First-principles data

PET-OMat-S (machine-learned potential) gives ordered Zn0.5Cd0.5Se0.25S0.5Te0.25 (Cm, monoclinic) a polycrystalline shear wave velocity of 1.988 km/s and a ΘD (elastic) of 223.1 K.

DFT (PBEsol) predicts that NaKCs4At6 (C2/m, monoclinic) has a polycrystalline shear wave velocity of 0.950 km/s and a ΘD (elastic) of 84.47 K.

GFN1-xTB (tight binding) gives In3P2As (C222, orthorhombic) a polycrystalline shear wave velocity of 2.076 km/s and a ΘD (elastic) of 231.5 K.

DFT (PBEsol) predicts that AlIn2BNP3 (Cm) has a polycrystalline shear wave velocity of 3.157 km/s and a ΘD (elastic) of 402.5 K.

r2SCAN+rVV10 predicts that Cd2InTlF4Cl2 (I4mm, tetragonal) has a polycrystalline shear wave velocity of 1.488 km/s and a ΘD (elastic) of 182.0 K.

MACE-MPA-0 (machine-learned potential) predicts that InCd3Rh2 (Fmmm, orthorhombic) has a polycrystalline shear wave velocity of 2.158 km/s and a ΘD (elastic) of 256.0 K.

DFT (PBEsol) predicts that Hf2N2Se (Immm, orthorhombic) has a polycrystalline shear wave velocity of 2.641 km/s and a ΘD (elastic) of 339.7 K.

DFT (PBEsol) predicts that ordered Rb0.5Cs0.5NaSe0.5S0.5 (Imm2, orthorhombic) has a polycrystalline shear wave velocity of 1.748 km/s and a ΘD (elastic) of 186.8 K.

DFT (PBEsol) gives AlNbO4 (Cmmm) a polycrystalline shear wave velocity of 4.920 km/s and a ΘD (elastic) of 749.4 K.

r2SCAN meta-GGA predicts that AlNi (Pmmn, orthorhombic) has a polycrystalline shear wave velocity of 3.521 km/s and a ΘD (elastic) of 514.0 K.

EAM (force field) gives AlAu3Ag (Cm, monoclinic) (remark: doubtful: it relaxed to a cell whose proportions differ from the given one's by over 8%) a polycrystalline shear wave velocity of 1.420 km/s and a ΘD (elastic) of 186.7 K.

r2SCAN meta-GGA gives FeMn2Nb3 (P4/mmm, tetragonal) a polycrystalline shear wave velocity of 3.164 km/s and a ΘD (elastic) of 434.6 K.

DFT-LDA predicts that ZnPbSeTe (Cc, monoclinic) has a polycrystalline shear wave velocity of 1.414 km/s and a ΘD (elastic) of 156.2 K.

DFT (PBEsol) gives HgMg3SeTe3 (Amm2) a polycrystalline shear wave velocity of 1.620 km/s and a ΘD (elastic) of 171.4 K.

DFT (PBEsol) gives WSc5YO12 (P1, triclinic) a polycrystalline shear wave velocity of 3.898 km/s and a ΘD (elastic) of 573.5 K.

DFT-LDA predicts that Sn3TeSeI2 (Cm, monoclinic) has a polycrystalline shear wave velocity of 1.446 km/s and a ΘD (elastic) of 148.9 K.

r2SCAN meta-GGA gives CrMgBr6 (R-3, rhombohedral) a polycrystalline shear wave velocity of 1.914 km/s and a ΘD (elastic) of 214.1 K.

DFT (PBEsol) gives NiCoAg10 (I4/mmm, tetragonal) a polycrystalline shear wave velocity of 1.930 km/s and a ΘD (elastic) of 258.7 K.

MACE-MPA-0+D3(BJ) (machine-learned potential) gives ordered LiZnAs0.5P0.5 (Cm, monoclinic) a polycrystalline shear wave velocity of 2.662 km/s and a ΘD (elastic) of 356.0 K.

DFT (PBEsol) predicts that Ta2AlScO8 (Cmmm, orthorhombic) has a polycrystalline shear wave velocity of 3.903 km/s and a ΘD (elastic) of 581.8 K.

DFT (PBEsol) predicts that Li3PTeSe3 (Cm, monoclinic) has a polycrystalline shear wave velocity of 1.346 km/s and a ΘD (elastic) of 157.6 K.

DFT (PBEsol) predicts that ordered Mg0.5Hg0.5S (Cm, monoclinic) has a polycrystalline shear wave velocity of 1.978 km/s and a ΘD (elastic) of 236.7 K.

DFT (PBEsol) predicts that NbTaSr2O7 (Cm, monoclinic) has a polycrystalline shear wave velocity of 2.260 km/s and a ΘD (elastic) of 291.8 K.

Stillinger-Weber (force field) gives Cd7S4TeSe2 (Cm, monoclinic) a polycrystalline shear wave velocity of 2.528 km/s and a ΘD (elastic) of 279.1 K.

PET-OMAD-S (machine-learned potential) predicts that Zr2Pd4HgAu (Cmmm) has a polycrystalline shear wave velocity of 2.268 km/s and a ΘD (elastic) of 296.3 K.

PET-MAD-S 1.6 (machine-learned potential) predicts that ordered Rb0.5K1.5TlI3 (C2, monoclinic) has a polycrystalline shear wave velocity of 1.209 km/s and a ΘD (elastic) of 112.6 K.

PET-OMAD-S (machine-learned potential) gives Mg3Cu6AlGa2 (C2/m) a polycrystalline shear wave velocity of 2.303 km/s and a ΘD (elastic) of 320.6 K.

r2SCAN meta-GGA predicts that ordered Ga0.2Al0.8P (I-4m2, tetragonal) has a polycrystalline shear wave velocity of 4.437 km/s and a ΘD (elastic) of 536.6 K.

PET-OMAD-S (machine-learned potential) gives Zr2HfLi3Se6 (P-31m, trigonal) a polycrystalline shear wave velocity of 2.412 km/s and a ΘD (elastic) of 296.5 K.

MACE-MPA-0 (machine-learned potential) gives Zn5MgGeO8 (Immm, orthorhombic) a polycrystalline shear wave velocity of 3.139 km/s and a ΘD (elastic) of 475.5 K.

DFT (PBEsol) predicts that Al3P2As (I-4m2, tetragonal) has a polycrystalline shear wave velocity of 3.918 km/s and a ΘD (elastic) of 468.9 K.

MACE-MPA-0 (machine-learned potential) predicts that Rh5WMo2 (Amm2, orthorhombic) has a polycrystalline shear wave velocity of 3.289 km/s and a ΘD (elastic) of 447.9 K.